When BaCu2BP (I4mm, no. 107) is calculated with vdW-DF, the volume is 18.8 Å³ per atom.